[r2SCAN] Pt11Al5 in P2/m (remark: metallic, and in good metals electrons carry most of the heat): bulk over shear modulus = 2.46, longitudinal sound speed = 4.71 km/s, transverse sound speed = 2.42 km/s, mean sound speed = 2.71 km/s, Debye temperature = 330 K, minimum lattice thermal conductivity = 0.89 W/(m K)
[r2SCAN+U] CuMnVO4 in Cmcm: bulk over shear modulus = 2.86, longitudinal sound speed = 6.09 km/s, transverse sound speed = 2.98 km/s, mean sound speed = 3.34 km/s, Debye temperature = 440 K, minimum lattice thermal conductivity = 1.3 W/(m K)
[r2SCAN] Sc2Pd2Al in Immm (remark: metallic, and in good metals electrons carry most of the heat): bulk over shear modulus = 3.66, longitudinal sound speed = 5.15 km/s, transverse sound speed = 2.30 km/s, mean sound speed = 2.60 km/s, Debye temperature = 294 K, minimum lattice thermal conductivity = 0.78 W/(m K)
[r2SCAN] IrAu4Zn5 in P4/mmm (remark: metallic, and in good metals electrons carry most of the heat): bulk over shear modulus = 4.36, longitudinal sound speed = 3.68 km/s, transverse sound speed = 1.54 km/s, mean sound speed = 1.74 km/s, Debye temperature = 210 K, minimum lattice thermal conductivity = 0.61 W/(m K)
[r2SCAN] Y2PdSi3 in P6/mmm (remark: metallic, and in good metals electrons carry most of the heat): bulk over shear modulus = 1.57, longitudinal sound speed = 6.21 km/s, transverse sound speed = 3.64 km/s, mean sound speed = 4.04 km/s, Debye temperature = 447 K, minimum lattice thermal conductivity = 1.0 W/(m K)
[r2SCAN] Ca2RhGe2 in C2/m (remark: metallic, and in good metals electrons carry most of the heat): bulk over shear modulus = 1.57, longitudinal sound speed = 4.96 km/s, transverse sound speed = 2.91 km/s, mean sound speed = 3.23 km/s, Debye temperature = 346 K, minimum lattice thermal conductivity = 0.78 W/(m K)
[r2SCAN] Ti6CoAs2 in P-62m (remark: metallic, and in good metals electrons carry most of the heat): bulk over shear modulus = 1.70, longitudinal sound speed = 6.64 km/s, transverse sound speed = 3.82 km/s, mean sound speed = 4.24 km/s, Debye temperature = 506 K, minimum lattice thermal conductivity = 1.3 W/(m K)
[r2SCAN] Mg2HfIn3 in Cmmm (remark: metallic, and in good metals electrons carry most of the heat): bulk over shear modulus = 1.68, longitudinal sound speed = 4.13 km/s, transverse sound speed = 2.38 km/s, mean sound speed = 2.64 km/s, Debye temperature = 283 K, minimum lattice thermal conductivity = 0.64 W/(m K)
[r2SCAN] Ti8Ge2C3N3 in P-3m1 (remark: metallic, and in good metals electrons carry most of the heat): bulk over shear modulus = 1.43, longitudinal sound speed = 8.64 km/s, transverse sound speed = 5.19 km/s, mean sound speed = 5.74 km/s, Debye temperature = 760 K, minimum lattice thermal conductivity = 2.1 W/(m K)
[r2SCAN+rVV10] PdSeO3 in P2_1/m: bulk over shear modulus = 2.21, longitudinal sound speed = 3.08 km/s, transverse sound speed = 1.63 km/s, mean sound speed = 1.83 km/s, Debye temperature = 220 K, minimum lattice thermal conductivity = 0.58 W/(m K)
[r2SCAN] CuInSeS in Cc: bulk over shear modulus = 2.64, longitudinal sound speed = 4.38 km/s, transverse sound speed = 2.19 km/s, mean sound speed = 2.46 km/s, Debye temperature = 258 K, minimum lattice thermal conductivity = 0.61 W/(m K)
[r2SCAN] KAuC2 in P4/mmm: bulk over shear modulus = 2.08, longitudinal sound speed = 3.78 km/s, transverse sound speed = 2.05 km/s, mean sound speed = 2.29 km/s, Debye temperature = 238 K, minimum lattice thermal conductivity = 0.53 W/(m K)
[r2SCAN+rVV10] K2CaYbBi2 in P-4m2: bulk over shear modulus = 1.93, longitudinal sound speed = 2.56 km/s, transverse sound speed = 1.42 km/s, mean sound speed = 1.58 km/s, Debye temperature = 138 K, minimum lattice thermal conductivity = 0.26 W/(m K)
[r2SCAN] CuAlZrS4 in Imma: bulk over shear modulus = 2.25, longitudinal sound speed = 6.08 km/s, transverse sound speed = 3.21 km/s, mean sound speed = 3.59 km/s, Debye temperature = 400 K, minimum lattice thermal conductivity = 0.98 W/(m K)
[r2SCAN] Nb2Pd9Te in P4/mmm (remark: metallic, and in good metals electrons carry most of the heat): bulk over shear modulus = 3.02, longitudinal sound speed = 4.64 km/s, transverse sound speed = 2.22 km/s, mean sound speed = 2.50 km/s, Debye temperature = 296 K, minimum lattice thermal conductivity = 0.80 W/(m K)
[r2SCAN] YMgTl in P-62m (remark: metallic, and in good metals electrons carry most of the heat): bulk over shear modulus = 1.33, longitudinal sound speed = 4.15 km/s, transverse sound speed = 2.55 km/s, mean sound speed = 2.81 km/s, Debye temperature = 285 K, minimum lattice thermal conductivity = 0.60 W/(m K)
[r2SCAN] LaCu9Ag2 in R-3m (remark: metallic, and in good metals electrons carry most of the heat): bulk over shear modulus = 2.71, longitudinal sound speed = 4.47 km/s, transverse sound speed = 2.22 km/s, mean sound speed = 2.49 km/s, Debye temperature = 305 K, minimum lattice thermal conductivity = 0.84 W/(m K)
[r2SCAN] SrLaAuIn in F-43m (remark: metallic, and in good metals electrons carry most of the heat): bulk over shear modulus = 3.13, longitudinal sound speed = 3.02 km/s, transverse sound speed = 1.43 km/s, mean sound speed = 1.61 km/s, Debye temperature = 155 K, minimum lattice thermal conductivity = 0.34 W/(m K)
[r2SCAN] Cr23C6-type Hf3Ni20B6 (remark: metallic, and in good metals electrons carry most of the heat): bulk over shear modulus = 2.54, longitudinal sound speed = 6.09 km/s, transverse sound speed = 3.09 km/s, mean sound speed = 3.47 km/s, Debye temperature = 476 K, minimum lattice thermal conductivity = 1.5 W/(m K)
[r2SCAN] Sr2GdSbO6 in P21/c: bulk over shear modulus = 1.94, longitudinal sound speed = 6.12 km/s, transverse sound speed = 3.38 km/s, mean sound speed = 3.77 km/s, Debye temperature = 462 K, minimum lattice thermal conductivity = 1.2 W/(m K)
[r2SCAN] Mg5RhAu in P4/mmm (remark: metallic, and in good metals electrons carry most of the heat): bulk over shear modulus = 2.52, longitudinal sound speed = 4.45 km/s, transverse sound speed = 2.27 km/s, mean sound speed = 2.54 km/s, Debye temperature = 283 K, minimum lattice thermal conductivity = 0.70 W/(m K)
[r2SCAN] Sc4SnO in C2/c (remark: metallic, and in good metals electrons carry most of the heat): bulk over shear modulus = 1.92, longitudinal sound speed = 5.52 km/s, transverse sound speed = 3.06 km/s, mean sound speed = 3.41 km/s, Debye temperature = 378 K, minimum lattice thermal conductivity = 0.90 W/(m K)
[r2SCAN] CaLa3Zn4 in P4/mmm (remark: metallic, and in good metals electrons carry most of the heat): bulk over shear modulus = 1.70, longitudinal sound speed = 3.79 km/s, transverse sound speed = 2.18 km/s, mean sound speed = 2.42 km/s, Debye temperature = 243 K, minimum lattice thermal conductivity = 0.52 W/(m K)
[r2SCAN] Mg5Rh2 in R-3m (remark: metallic, and in good metals electrons carry most of the heat): bulk over shear modulus = 1.88, longitudinal sound speed = 5.24 km/s, transverse sound speed = 2.93 km/s, mean sound speed = 3.26 km/s, Debye temperature = 375 K, minimum lattice thermal conductivity = 0.92 W/(m K)
[r2SCAN] PdAg4Au in C2/m (remark: metallic, and in good metals electrons carry most of the heat): bulk over shear modulus = 3.52, longitudinal sound speed = 3.74 km/s, transverse sound speed = 1.70 km/s, mean sound speed = 1.92 km/s, Debye temperature = 222 K, minimum lattice thermal conductivity = 0.60 W/(m K)
[r2SCAN] AgAl3 in R-3m (remark: metallic, and in good metals electrons carry most of the heat): bulk over shear modulus = 2.54, longitudinal sound speed = 5.56 km/s, transverse sound speed = 2.82 km/s, mean sound speed = 3.16 km/s, Debye temperature = 372 K, minimum lattice thermal conductivity = 0.97 W/(m K)
[r2SCAN] Y2Pd6Sn in P-3m1 (remark: metallic, and in good metals electrons carry most of the heat): bulk over shear modulus = 6.10, longitudinal sound speed = 4.09 km/s, transverse sound speed = 1.50 km/s, mean sound speed = 1.70 km/s, Debye temperature = 191 K, minimum lattice thermal conductivity = 0.56 W/(m K)
[r2SCAN] BaAg8S5 in P2_1/m: bulk over shear modulus = 3.64, longitudinal sound speed = 3.30 km/s, transverse sound speed = 1.48 km/s, mean sound speed = 1.67 km/s, Debye temperature = 180 K, minimum lattice thermal conductivity = 0.46 W/(m K)
[r2SCAN] elpasolite Cs2KCuF6: bulk over shear modulus = 2.01, longitudinal sound speed = 3.90 km/s, transverse sound speed = 2.13 km/s, mean sound speed = 2.38 km/s, Debye temperature = 271 K, minimum lattice thermal conductivity = 0.66 W/(m K)
[r2SCAN] Hf4C2N in C2/m (remark: metallic, and in good metals electrons carry most of the heat): bulk over shear modulus = 1.57, longitudinal sound speed = 5.44 km/s, transverse sound speed = 3.19 km/s, mean sound speed = 3.54 km/s, Debye temperature = 438 K, minimum lattice thermal conductivity = 1.1 W/(m K)
[r2SCAN] CaMg4Ga2 in Cmmm (remark: metallic, and in good metals electrons carry most of the heat): bulk over shear modulus = 1.64, longitudinal sound speed = 5.27 km/s, transverse sound speed = 3.06 km/s, mean sound speed = 3.39 km/s, Debye temperature = 357 K, minimum lattice thermal conductivity = 0.79 W/(m K)
[r2SCAN] rock-salt AgBr in Fm-3m: bulk over shear modulus = 4.50, longitudinal sound speed = 3.03 km/s, transverse sound speed = 1.25 km/s, mean sound speed = 1.42 km/s, Debye temperature = 146 K, minimum lattice thermal conductivity = 0.37 W/(m K) [expt.: longitudinal speed of sound = 2.9 km/s, Debye temperature = 144 K]